First-principles data

HSE06 at r2SCAN's lattice run on zinc-blende indium monophosphide, pair made of a vacancy on the P sublattice and N incorporated on the P sublattice (VP–NP), defect charge -1, C1 point symmetry finished: ⟨d(N–In)⟩ (defect N, 4 neighbors, 64-site cell, 1 k-point) = 2.244 Å